BeZnTe2 in Cm, no. 8
functional: HISS
computed minimum direct band gap: 3.324 eV
harmonic average of the effective mass of holes over crystal directions: 0.292 m_e

Co4B6O13 in I-43m, no. 217, neutral Cu interstitial, 46-atom supercell, elemental reference states
functional: DFT-PBEsol
remark: not the ground state
formation enthalpy: 1.87 eV

Hf2Se3 in P2_1/m, no. 11, neutral Hf vacancy defect (site 1 of 2), 30-site supercell
functional: DFT-HSE06
computed largest spacing between adjacent energy levels near the Fermi level: 0.493 eV
computed occupied-unoccupied gap: 0.000 eV

FePt6Cu in Fm-3m, neutral Fe-on-Cu antisite, 32-atom cell
functional: PBEsol+DMFT
remark: not the ground state
maximum long-time d-shell magnetic moment in the paramagnetic phase: 2.942 μ_B
maximum short-time (τ = 0) d-shell moment: 3.074 μ_B